Computed values

| compound | space group | system | functional | remark | result |
|---|---|---|---|---|---|
| FeLiSi2O6 pyroxene | No. 15 | - | r2SCAN+rVV10 | not the ground state | ΔHf -2.63 eV per atom |
| V2MgSr3O9 | No. 164 | molybdenum at the vanadium position (Mo_V), 1/6 substitution | DFT-r2SCAN | - | total spin moment per cell 1 μ_B; largest local magnetic moment (spin contribution) 0.226 μ_B |